Simulation summary

cubic KCuF3, Fe on the Cu site, 1-in-7 replacement
functional: PBEsol
remark: doubtful: two programs disagree under PBEsol
density of states within about 0.4 eV of the Fermi energy: 0.354 states/eV per atom
spin polarization near E_F: 1.15 %
net spin magnetization integrated over the cell: 0.141 μ_B

(100) La3Ni2Ge2 surface (space group Immm, #71), thickness t = 4.3 Å
functional: HSE06
density of states within about 0.2 eV of the Fermi energy: 0.795 states/eV per atom